Computed values

hybrid DFT (HSE06) run on 4H-SiC [P6₃mc], boron substituting for carbon, charge-state-specific ground-state geometry (remark: a charge isn't stable at this strain; not checked against measurements) finished: strain-induced shift in formation energy under +2% in-plane biaxial strain on (001), q = +1, E_F = E_VBM = -25 meV